Calculated properties

At the DFT (r2SCAN) level, Mg2SeTe (I-42d) (at 6 GPa) shows an a-axis length of 5.981 Å, a unit-cell edge length c of 11.91 Å, a theoretical density of 3.979 g/cc, an average nearest-neighbor distance ⟨d<sub>NN</sub>⟩ of 2.541 Å, a distance from magnesium to the closest atom in its first coordination shell of 2.492 Å and a maximum first-shell bond length around magnesium of 2.687 Å.
According to rev-vdW-DF2, YHf<sub>2</sub>N<sub>3</sub> (#164) has a V/N of 12.3 Å^3/atom.
According to PBE0-1/3, BAl<sub>2</sub>N<sub>3</sub> (#9) (-2% equibiaxial strain in (100)) has a calculated E<sub>g</sub>^dir of 6.043 eV.
At the DFT (r2SCAN) level, vanadium diboride (#166) (ε = +1.6% along [0001], all other strain components zero) (remark: without LO-TO splitting) shows a highest-frequency Γ mode without LO–TO splitting of 985 cm⁻¹.
According to DFT (r2SCAN), ZrSi<sub>2</sub>C<sub>3</sub> (#44) (-3% strain applied along the [010] axis) has a V/N of 12.0 Å^3/atom.
At the DFT (LDA) level, YbNi<sub>4</sub>Zn (#216) shows a V/N of 12.2 Å^3/atom.
At the HISS level, CdRhF<sub>6</sub> (#148) (with the lattice vectors of HgRhF<sub>6</sub>) shows a magnetic moment of 0.12 μ_B/atom.
At the hybrid DFT (HSE06) level, CdSc<sub>3</sub>N (#221) shows a V/N of 17.7 Å^3/atom.
According to PET-OMat-S (machine-learned potential), CaPt<sub>2</sub>GaGe (#107) has a second-order elastic constant C<sub>11</sub> of 116.0 GPa, a second-order elastic constant C<sub>12</sub> of 54.00 GPa, a second-order elastic constant C<sub>13</sub> of 91.41 GPa, a second-order elastic constant C<sub>33</sub> of 152.6 GPa and a second-order elastic constant C<sub>44</sub> of 41.50 GPa.
At the DFT (r2SCAN) level, SrCaHf<sub>2</sub>N<sub>4</sub> (#99) (+1.6% equibiaxial strain in (001)) shows a strain energy E<sub>s</sub> of 5.525 meV atom⁻¹ and an average in-plane normal stress (+ tensile, − compressive) of 3.380 GPa.
According to hybrid DFT (HSE06), Y<sub>2</sub>RuNiZn (#44) (+1% equibiaxial strain in (001)) has a calculated energy gap of 0.00 eV.
According to hybrid DFT (HSE06), SnGe5Si2 (R3m) has an E<sub>form</sub> of 0.06 eV per atom.